DFT results

Crystal & System & Functional & Remark & Shift on doping of the fourth-lowest level into which the conduction band edge splits (majority spin) [eV] & Spectral weight of the fourth-lowest level into which the conduction band edge splits (majority spin) [%] \\
\hline
2H-MoS$_2$ (P63/mmc) containing 2.3×10²¹ cm⁻³ substitutional F_S defects (6.25% of S sites) & bulk layered crystal, periodic array of neutral dopants, at the undoped r2SCAN+rVV10 lattice, site symmetry m, no spin-orbit coupling & HSE06 on r2SCAN+rVV10 geometries & not checked against measurements; another form is close in energy, and other methods may prefer it & 0.216 & 28 \\